Crystal & Case & Theory & Remark & Intensity-weighted ⟨ν̃_harm⟩ [cm⁻¹] \\
\hline
alpha-cristobalite SiO$_2$ (101) surface carrying 4.9 × 10¹⁴ single silanols/cm² & band of the Si-O stretch of OH bonded to Si (mixed with the motion of the slab's own bonds; bend of OH bonded to Si; the higher in wavenumber of 2 such; 5 modes per cell) at the reacting site before the step Sn-O-H* + HfCl4 → Sn-O-HfCl3* + HCl (earlier: SnCl4 binds at O-H and loses Cl as HCl, then H2O replaces the grafted group's Cl with OH, releasing HCl (three times)), 1.6 nm² surface cell & rev-vdW-DF2 & such values missed their lab check in r2SCAN+rVV10 & 943 \\